At the r²SCAN+rVV10 level, a-Sb48Te52 (remark: a learned potential made the glass) shows a specific heat capacity in the harmonic approximation at 100 K of 0.169 J/g·K, a specific heat capacity in the harmonic approximation at 150 K of 0.185 J/g·K, a specific heat capacity in the harmonic approximation at 200 K of 0.191 J/g·K, a specific heat capacity in the harmonic approximation at 250 K of 0.194 J/g·K, a specific heat capacity in the harmonic approximation at 300 K of 0.196 J/g·K and a specific heat capacity in the harmonic approximation at 400 K of 0.197 J/g·K.
At the r²SCAN+rVV10 level, a-Bi0.64Ba0.36O1.32 (remark: a learned potential made the glass) shows a specific heat capacity in the harmonic approximation at 100 K of 0.148 J/g·K, a specific heat capacity in the harmonic approximation at 150 K of 0.187 J/g·K, a specific heat capacity in the harmonic approximation at 200 K of 0.214 J/g·K, a specific heat capacity in the harmonic approximation at 250 K of 0.233 J/g·K, a specific heat capacity in the harmonic approximation at 300 K of 0.245 J/g·K and a specific heat capacity in the harmonic approximation at 400 K of 0.259 J/g·K.
At the r²SCAN+rVV10 level, amorphous Ga52Si28W20 oxide (remark: a learned potential made the glass; the cells have voids) shows a specific heat capacity in the harmonic approximation at 100 K of 0.194 J/g·K, a specific heat capacity in the harmonic approximation at 150 K of 0.283 J/g·K, a specific heat capacity in the harmonic approximation at 200 K of 0.353 J/g·K, a specific heat capacity in the harmonic approximation at 250 K of 0.408 J/g·K, a specific heat capacity in the harmonic approximation at 300 K of 0.452 J/g·K and a specific heat capacity in the harmonic approximation at 400 K of 0.514 J/g·K.
At the r²SCAN+rVV10 level, a-ZrHfLaOxNy (Zr:Hf:La = 53:40:7, O:N = 50:50) (remark: a learned potential made the glass) shows a specific heat capacity in the harmonic approximation at 500 K of 0.376 J/g·K and a specific heat capacity in the harmonic approximation at 600 K of 0.388 J/g·K.
According to DFT-r2SCAN, B19Co40Mn41 metallic glass (remark: a learned potential made the glass) has a specific heat capacity in the harmonic approximation at 100 K of 0.239 J/g·K, a specific heat capacity in the harmonic approximation at 150 K of 0.335 J/g·K, a specific heat capacity in the harmonic approximation at 200 K of 0.392 J/g·K, a specific heat capacity in the harmonic approximation at 250 K of 0.427 J/g·K, a specific heat capacity in the harmonic approximation at 300 K of 0.450 J/g·K and a specific heat capacity in the harmonic approximation at 400 K of 0.477 J/g·K.
At the r²SCAN+rVV10 level, a-Ga0.5Si0.3W0.2O1.95 (remark: a learned potential made the glass) shows a specific heat capacity in the harmonic approximation at 500 K of 0.557 J/g·K and a specific heat capacity in the harmonic approximation at 600 K of 0.584 J/g·K.
At the r²SCAN+rVV10 level, a-Hf0.5Si0.23Lu0.14Al0.13O1.865 (remark: a learned potential made the glass) shows a specific heat capacity in the harmonic approximation at 100 K of 0.134 J/g·K, a specific heat capacity in the harmonic approximation at 150 K of 0.200 J/g·K, a specific heat capacity in the harmonic approximation at 200 K of 0.255 J/g·K, a specific heat capacity in the harmonic approximation at 250 K of 0.297 J/g·K, a specific heat capacity in the harmonic approximation at 300 K of 0.330 J/g·K and a specific heat capacity in the harmonic approximation at 400 K of 0.374 J/g·K.
At the r²SCAN+rVV10 level, a-In0.41Sn0.4Ga0.19O1.7 (remark: a learned potential made the glass) shows a specific heat capacity in the harmonic approximation at 500 K of 0.448 J/g·K and a specific heat capacity in the harmonic approximation at 600 K of 0.462 J/g·K.
According to r²SCAN+rVV10, a-La0.38Ti0.33Zr0.29O1.81 (remark: a learned potential made the glass) has a specific heat capacity in the harmonic approximation at 100 K of 0.188 J/g·K, a specific heat capacity in the harmonic approximation at 150 K of 0.281 J/g·K, a specific heat capacity in the harmonic approximation at 200 K of 0.351 J/g·K, a specific heat capacity in the harmonic approximation at 250 K of 0.402 J/g·K, a specific heat capacity in the harmonic approximation at 300 K of 0.438 J/g·K and a specific heat capacity in the harmonic approximation at 400 K of 0.484 J/g·K.
At the DFT-r2SCAN level, B20Fe67W8Zr5 metallic glass (remark: a learned potential made the glass) shows a specific heat capacity in the harmonic approximation at 500 K of 0.400 J/g·K and a specific heat capacity in the harmonic approximation at 600 K of 0.407 J/g·K.
At the r²SCAN+rVV10 level, a-Si–N–H (70 at.% Si, 22 at.% N and 8 at.% H, 2.144 g/cc) (remark: a learned potential made the glass) shows a specific heat capacity in the harmonic approximation at 100 K of 0.273 J/g·K, a specific heat capacity in the harmonic approximation at 150 K of 0.445 J/g·K, a specific heat capacity in the harmonic approximation at 200 K of 0.580 J/g·K, a specific heat capacity in the harmonic approximation at 250 K of 0.682 J/g·K, a specific heat capacity in the harmonic approximation at 300 K of 0.759 J/g·K and a specific heat capacity in the harmonic approximation at 400 K of 0.861 J/g·K.
At the r²SCAN+rVV10 level, amorphous Hf54Nb24Zr22 oxide (remark: a learned potential made the glass) shows a specific heat capacity in the harmonic approximation at 500 K of 0.401 J/g·K and a specific heat capacity in the harmonic approximation at 600 K of 0.415 J/g·K.
At the r²SCAN+rVV10 level, a-Al0.58Zr0.35Hf0.07O1.71 (remark: a learned potential made the glass) shows a specific heat capacity in the harmonic approximation at 100 K of 0.175 J/g·K, a specific heat capacity in the harmonic approximation at 150 K of 0.294 J/g·K, a specific heat capacity in the harmonic approximation at 200 K of 0.396 J/g·K, a specific heat capacity in the harmonic approximation at 250 K of 0.476 J/g·K, a specific heat capacity in the harmonic approximation at 300 K of 0.537 J/g·K and a specific heat capacity in the harmonic approximation at 400 K of 0.618 J/g·K.
According to r²SCAN+rVV10, amorphous As17Te83 (remark: a learned potential made the glass) has a specific heat capacity in the harmonic approximation at 500 K of 0.208 J/g·K and a specific heat capacity in the harmonic approximation at 600 K of 0.209 J/g·K.
According to r²SCAN+rVV10, a-Ge13Se65Te22 (remark: a learned potential made the glass) has a specific heat capacity in the harmonic approximation at 500 K of 0.276 J/g·K and a specific heat capacity in the harmonic approximation at 600 K of 0.277 J/g·K.
According to r²SCAN+rVV10, amorphous Ge37In20Se43 (remark: a learned potential made the glass) has a specific heat capacity in the harmonic approximation at 500 K of 0.293 J/g·K and a specific heat capacity in the harmonic approximation at 600 K of 0.294 J/g·K.